Task: estimate the r²SCAN result for yttrium at a substitutional site in cubic diamond (C) (charge-neutral, 1 unpaired spin).
Answer: Y displacement from the ideal lattice site 0.27 Å

Task: estimate the r²SCAN result for yttrium at a substitutional site in diamond-cubic Ge (defect charge +1, Y relaxes away from the ideal site).
Answer: Y displacement from the ideal lattice site 0.83 Å